Calculated properties

At the GGA-PBEsol level, Sr4Te3 (R-3m) (+2% strain along the [11-20] axis, no transverse cell relaxation) (remark: without LO-TO splitting) shows a top zone-centre optical mode of 145 cm⁻¹.
According to MS2, CoLaH6 (R-3m) (-1.5% (0001) biaxial strain) has a volume per atom of 8 Å^3/atom.
According to r²SCAN, Ti3Pt4 (I4/mmm) (remark: without LO-TO splitting) has a top zone-centre optical mode of 273 cm⁻¹.
According to vdW-DF-cx, WOI4 (I4/m) has a polycrystalline shear modulus in the Voigt-Reuss-Hill approximation of 22.72 GPa, a VRH-averaged elastic modulus E of 57.10 GPa and a ν_VRH of 0.257.
At the CAM-B3LYP level, Mg2STe (P3m1) (+0.75% (0001) biaxial strain) (remark: without LO-TO splitting) shows a top zone-centre optical mode of 344 cm⁻¹.
At the PBEsol+D3(BJ) level, Ga2ZnMgBa (I-4m2) (+1% [110] uniaxial strain) shows a near-Fermi-level density of states (DOS, window half-width ≈ 0.2 eV) of 0.451 states/eV per atom, an energy relative to the unstrained structure of 0.518 meV per atom and a stress along the uniaxial loading direction (positive for tension) of 0.727 GPa.
According to GGA-PBEsol, GaSnSr2Si (Pm) has a bulk modulus B of 43 GPa.
At the HSE level, GaZnAgSr (Cm) shows a calculated energy gap of 0.0 eV.
According to r²SCAN, Cu2RhTi (I4/mmm) has a unit-cell edge length a of 3.567 Å, a cell parameter along the c axis of 8.156 Å, a crystal density of 8.893 g/cc and a mean nearest-neighbour (NN) spacing of 2.522 Å.
According to TASK, BiNa2KBr6 (R3) has a calculated E_g (direct) of 4.917 eV.
According to GGA-PBEsol, K2ZnGeCl6 (R3) (-1.5% biaxial strain in the (10-10) plane) has a volume per atom of 30 Å^3/atom.
According to vdW-DF2, GaN (P42/mnm) has a calculated E_g (direct) of 2.036 eV. In the lab, GaN (hexagonal, P63mc) shows a band gap of 3.45 eV.